| compound | system | theory | remark | result |
|---|---|---|---|---|
| reaction MoOCl4(g) + SiHCl3(g) → MoO(SiCl3)Cl3(g) + HCl(g) | - | ωB97X-D3(BJ) | - | Mo-Si distance (new bond in the first product) 2.57 Å; Mo-Si Mayer bond order (new bond in the first product) 0.84; Hirshfeld charge on the Mo in the first product 0.70 e; H-Cl distance (new bond in the second product) 1.28 Å; H-Cl Mayer bond order (new bond in the second product) 0.99 |
| the gas-phase silylation MoF6 + SiHCl3 → Mo(SiCl3)F5 + HF | - | ωB97X-D3(BJ) | - | Mo-Si distance (new bond in the first product) 2.53 Å; Mo-Si Mayer bond order (new bond in the first product) 0.85; Hirshfeld charge on the Mo in the first product 0.94 e; H-F distance (new bond in the second product) 0.93 Å; H-F Mayer bond order (new bond in the second product) 0.97 |
| reaction MoCl4(g) + SiHCl3(g) → Mo(SiCl3)Cl3(g) + HCl(g) | - | ωB97X-D3(BJ) | - | Mo-Si distance (new bond in the first product) 2.43 Å; Mo-Si Mayer bond order (new bond in the first product) 1.02; Hirshfeld charge on the Mo in the first product 0.49 e; H-Cl distance (new bond in the second product) 1.28 Å; H-Cl Mayer bond order (new bond in the second product) 0.99 |
| gaseous Mo(SiMe3)F5 | name: pentafluoro(trimethylsilyl)molybdenum | ωB97X-D3(BJ) | the neutral has a lower form | Mo-Si distance 2.575 Å; shortest Mo-F distance (center to ligand) 1.845 Å; longest Mo-F distance (center to ligand) 1.866 Å; smallest F-Mo-F angle 80 degrees; largest F-Mo-F angle 147 degrees; smallest F-Mo-Si angle 73 degrees |